TiO2 in the amorphous state, reaction Ti-O + H2O → Ti-OH + H-O of one molecule with one Ti-O bond, scissile bond of 1.82 Å chosen to give a low-energy product, attacked Ti center 5-fold coordinated by O, departing O 2-fold by Ti with a bond angle of 146° by transition-state theory on r²SCAN+rVV10 (remark: not checked against measurements; a learned potential made the glass; other bonds change too; the search is unsure in glasses with a metal; the attacked bond doesn't fully break; no tunnelling or back reaction) => log10 of the rate constant in s⁻¹ (once the molecule is beside the bond, 400 °C) 10.5, log10 of the rate per bond in s⁻¹ (in equilibrium with the gas at 1 bar, 400 °C) -0.4, log10 of the rate constant in s⁻¹ (once the molecule is beside the bond, 900 °C) 11.5, log10 of the rate per bond in s⁻¹ (in equilibrium with the gas at 1 bar, 900 °C) 1.6
Al2O3 in the amorphous state, reaction Al-O + NH3 → Al-NH2 + H-O of one molecule with one Al-O bond, for one representative 1.77 Å Al–O bond, attacked Al coordinated by 4 O, leaving O by 3 Al, at 115° and 118° to the breaking bond by transition-state theory on r²SCAN+rVV10 (remark: not checked against measurements; a learned potential made the glass; other bonds change too; may be several orders of magnitude too high; the search is unsure in glasses with a metal; includes the molecule's move from another atom, where it may react more easily; rough, as the saddle's unstable mode wasn't resolved; the attacked bond doesn't fully break; a higher saddle may lie on the way; no tunnelling or back reaction) => log10 of the rate constant in s⁻¹ (once the molecule is beside the bond, 25 °C) -10.0